Calculated properties

According to HSE06, monoclinic Li2SiTe3 (Cc, no. 9) has a calculated energy gap of 2.28 eV. According to r²SCAN+rVV10, monoclinic Sn4SSeTe2 (Pm, no. 6) has an average first-shell bond length around the Sn site of 2.816 Å.